Calculated properties

We ran r²SCAN on the neutral V_Nb defect (15-fold site) in Nb6CP2 [No. 12] (27-atom cell, from the pure elements) and found that its energy of formation is 2.87 eV.
When the neutral Se_Sn defect in a sheet of Sn2TeSe6 (27-atom cell, from the pure elements) is calculated with HSE06, the energy of formation is 2.15 eV.